Q: What does r2SCAN+rVV10 give for GaN(0001) with NH2 on three of every four top Ga atoms and NH3 on the fourth, with adsorbed ZrCl4 (associative (non-dissociative) adsorption at 0.95 nm⁻²) (remark: the slab has an unscreened polarization field)?
A: The net Bader charge on the adsorbate is -0.23 e and the vacuum level shift on adsorption is 2.40 eV.

Q: What does r2SCAN+rVV10 give for atomic F adsorbed on bare α-Al2O3(0001) (coverage 0.73 per nm²) (remark: the gap nearly closes, so it's sensitive to the cell and method)?
A: The deformation energy of the surface is 1.19 eV, the interaction energy of the deformed adsorbate and surface is -4.60 eV, the nonlocal dispersion term of the adsorption energy is -0.03 eV, the zero-point energy change on adsorption is 0.06 eV and the highest harmonic wavenumber of the adsorbate is 837 cm-1.

Q: What does ωB97X-D3(BJ) give for gaseous RuS2⁻ (quartet, anion of: ruthenium disulfide) (remark: a ground state's spin is unsure)?
A: The harmonic wavenumber (mode 1 of 3 in ascending order) is 110 cm-1, the harmonic wavenumber (mode 2 of 3 in ascending order) is 502 cm-1 and the harmonic wavenumber (mode 3 of 3 in ascending order) is 514 cm-1.

Q: What does r2SCAN+rVV10 give for zinc blende GaN with As on 8.33% of the anion sites (fully relaxed Ga48N44As4 supercell) (remark: not checked against measurements)?
A: The energy relative to the wurtzite phase is 7.4 meV per formula unit.

Q: What does RPBE on r2SCAN geometries give for the point defect Ru_B in TiB2 (titanium diboride) in #191 (chemical-potential range limited by precipitation of the pure elements or by vacancies forming spontaneously, without other compounds as competing phases) (remark: not checked against measurements; may not be converged with the cell's size)?
A: The solution energy (Ti-rich, Ru from bulk Ru) is 5.52 eV and the solution energy (B-rich, Ru from bulk Ru) is 7.07 eV.

Q: What does CCSD(T)//ωB97X-D3(BJ) give for the gas-phase dissociative electron attachment e⁻ + CClBrI2 → CClI2⁻ + Br (remark: not checked against measurements)?
A: The thermochemical threshold energy at 0 K is -0.18 eV.

Q: What does r2SCAN with HSE06 band edges + a polaron self-interaction correction give for the point defect B_Ga in ZnInGaO4 (IGZO) in #160 (remark: such peaks were too low in GaN)?
A: The emission peak if radiative (electron capture at charge +1) is 0.90 eV.

Task: estimate the PBEsol on r2SCAN geometries result for an added Sn atom in a-SiCN:H (H content 39 at.%) (charge +1, Fermi level at the gap centre, ⟨lowest-energy site⟩ averaged over the simulation cells) (remark: not checked against measurements; the glass is a bond-switching model).
Answer: solution energy (against bulk Sn) 2.53 eV and solution energy (against a free Sn atom) -1.04 eV

Task: estimate the PBEsol + Boltzmann transport with electron-phonon scattering result for atokite (Pd3Sn) (remark: the same calculation in r2SCAN missed its lab check on Hall coefficients for a constant mean free path).
Answer: ordinary weak-field Hall coefficient at 295 K (negative if electron-like) 30.1 ×10⁻¹⁰ m³/C and phonon-limited Hall mobility at 295 K 93 cm²/(V s)

Task: estimate the RPBE//rev-vdW-DF2 result for N* on Ru(0001) with 11.8 pre-adsorbed F* per nm² (supercell area of 1.02 nm²) (remark: the same calculation in rev-vdW-DF2 missed its lab check on clean surfaces).
Answer: formation energy (against NH3(g) and H2(g)) 1.05 eV and change in adsorption energy from the clean surface (positive if weaker) 0.99 eV

Task: estimate the r2SCAN+rVV10 result for (cyclopentadienyl)tris(dimethylamido)hafnium adsorbed on OH- and NH-terminated β-Si3N4(0001) (6.0 OH/nm², 6.0 NH/nm²) (surface cell area 1.50 nm²) (remark: the slab has a lower form).
Answer: change in the cell's dipole moment on adsorption (positive if its positive end points outward) 0.25 e Å, zero-point correction to the adsorption energy 0.04 eV and harmonic entropy of adsorption (250 °C, 1 bar) -213 J/(mol K)

Task: estimate the ωB97M-V/SMD//B3LYP-D4 result for the aqueous cleavage of the Si-O bond of Si(OSi(OH)3)2F-OSi(OH)3 (a cluster model of SiO2) by water (helped by H3PO4) (3 extra explicit H2O, [etchant] = 1 M, associative pathway) (remark: this method missed its lab check).
Answer: electronic energy of the reactant complex relative to the separated reactants -70.4 kJ/mol, electronic energy of the first transition state relative to the separated reactants (Si-O forms) -20.2 kJ/mol, electronic energy of the first intermediate relative to the separated reactants (adduct) -22.0 kJ/mol, electronic energy of the second transition state relative to the separated reactants (H transfer) -18.7 kJ/mol, electronic energy of the second intermediate relative to the separated reactants (adduct) -21.0 kJ/mol and electronic energy of the third transition state relative to the separated reactants (H transfer) -12.4 kJ/mol

Q: What does RPBE on r2SCAN+rVV10 geometries give for one gallium atom on an unsupported 1T-TiS2 monolayer with two sulfur vacancies, one on each side, at the closest possible distance (remark: not checked against measurements; the empty opening is metastable; assumes that the spin changes freely)?
A: The barrier to pass through the sheet from where it lands is 1.73 eV.

Task: estimate the RPBE on rescaled r2SCAN geometries result for an added hydrogen atom in amorphous Pd78Cu6Si16 (mean of per-cell values, equilibrium occupation probability of 0.5 for the minimum-energy site, ideal gaseous H2) (remark: the same calculation in r2SCAN missed its lab check on diffusion barriers; leaves out a cell whose lowest site has an imaginary mode; a learned potential made the glass).
Answer: log10 of the gas pressure in bar (25 °C) 2.5, log10 of the gas pressure in bar (100 °C) 3.3 and log10 of the gas pressure in bar (400 °C) 4.7

Q: What does HSE06 ΔSCF on r2SCAN+rVV10 geometries give for a Hf atom (bonded to 4 Cl, and to 2 O of the surface) of intact adsorbed HfCl4 on a-HfO2 with OH coverage of 6.7 nm⁻² (θ = 0.84 nm⁻²) (remark: its lab check passed, but had no case like this; one small patch, and a learned potential made the glass; less sure for a transition metal in a compound)?
A: The core-level Hf 4f7/2 binding-energy shift (relative to the substrate's own line) is 1.31 eV.

Task: estimate the detailed balance with unit sticking on optB88-vdW//rev-vdW-DF2 result for CH3CCH(ads) on NbSi2(10-12) with Si termination (remark: the same calculation in rev-vdW-DF2 missed its lab check on binding energies).
Answer: log10 of the desorption rate constant in s⁻¹ (200 °C) -8.2, log10 of the desorption rate constant in s⁻¹ (300 °C) -3.7 and log10 of the desorption rate constant in s⁻¹ (400 °C) -0.6

Q: What does optB88-vdW//rev-vdW-DF2 give for the reaction Ti(N(CH3)2)2* → Ti(N(CH3)2)* + N(CH3)2* on Al-terminated Al3Ti(110) (remark: this method puts whole depositions too far uphill; the program warned about an electronic state)?
A: The reaction energy (each species adsorbed separately) is 0.61 eV.

Task: estimate the DD-RSH-CAM result for the point defect As_Ga in Al7 Ga1 N8 in #8 (ordered phase of the alloy).
Answer: distance from the As atom to its nearest neighbour, N (charge +2) 1.81 Å, displacement of the As atom from the lattice site (charge +2) 0.00 Å, distance from the As atom to its nearest neighbour, N (charge 0) 1.89 Å, displacement of the As atom from the lattice site (charge 0) 0.02 Å, distance from the As atom to its nearest neighbour, N (charge -2) 1.97 Å and displacement of the As atom from the lattice site (charge -2) 0.51 Å

Q: What does r2SCAN+rVV10 give for CO adsorbed on hydroxylated bixbyite In2O3(111), with 3.4 bridging OH per nm² (coverage 0.56 per nm², reacted: CHO2 (with OH from the surface, on In)) (remark: not checked against measurements; other products may be lower)?
A: The reactive adsorption energy from the gas (negative if exothermic) is -0.55 eV.

Q: What does r2SCAN give for an In atom (bonded to 4 O and 1 H; to 5 O without the defect; 2.16 Å from the defect) at an O vacancy holding one H (charge +1; as H on metal; the missing O was bonded to 3 In; nearest metals In at 2.1 Å, In at 2.3 Å, In at 2.5 Å, In at 3.1 Å and In at 3.2 Å) in amorphous In-Zn mixed oxide with a molar In-to-Zn ratio of 5:1 (remark: such values missed their lab check, which had only other elements; a learned potential made the glass)?
A: The quadrupole coupling C_Q of ¹¹⁵In is 445 MHz and the field-gradient asymmetry η is 0.61.

Task: estimate the RPBE//rev-vdW-DF2 result for CH3OH adsorbed at the (011) face of IrSi with Si termination (axis convention b < a < c) (remark: the same calculation in rev-vdW-DF2 missed its lab check on binding energies).
Answer: harmonic free energy of adsorption at 10 Pa (200 °C) 0.83 eV, harmonic free energy of adsorption at 10 Pa (300 °C) 1.07 eV and harmonic free energy of adsorption at 10 Pa (400 °C) 1.31 eV

Q: What does transition-state theory on HSE06-D3(BJ)//r2SCAN+rVV10 give for the reaction H* + H* → H2(g) (recombinative desorption) at the two atoms of one dimer (Si-H and Si-H) on otherwise clean silicon (001)-2×1 surface with one carbon atom just beneath the site (2.36 nm² supercell) (remark: r2SCAN+rVV10 missed its lab check on barriers; a lower path may exist)?
A: The log10 of the rate constant of crossing the barrier in s⁻¹ (400 °C) is -5.5, the log10 of the rate constant of crossing the barrier in s⁻¹ (600 °C) is -1.1, the log10 of the rate constant of crossing the barrier in s⁻¹ (800 °C) is 1.6 and the log10 of the rate constant of crossing the barrier in s⁻¹ (1000 °C) is 3.5.

Q: What does ωB97M-V//ωB97X-D3(BJ) give for gaseous TaOCl (name: chlorooxotantalum) (remark: a ground state's spin is unsure; spin-contaminated; lacks the spin-orbit correction)?
A: The Ta 6s share of the orbital emptied by vertical ionization is 46 %, the Ta 5d share of the orbital emptied by vertical ionization is 43 %, the share of the orbital emptied by vertical ionization that lies outside the free atoms' occupied shells is 6 % and the root-mean-square radius of the orbital emptied by vertical ionization is 1.6 Å.

Task: estimate the PBEsol ΔSCF on r2SCAN+rVV10 geometries result for an O atom (in O4Ru; bonded to Ru; accepting an H bond from O; one of 2 alike) of reacted RuO4 (turned into CH3O4Ru (with CH3 from the slab, on Si)) on α-cristobalite SiO2(101) surface with 2.4 OSi(CH3)3 and 2.4 OH groups per nm² (θ = 0.61 nm⁻²) (remark: not checked against measurements; one of several forms of this termination; other products may be lower; less sure, as electrons probably drifted into a level that the hole pulls down).
Answer: core-level O 1s binding-energy shift (relative to O bonded to Ru in gaseous RuO4) -2.50 eV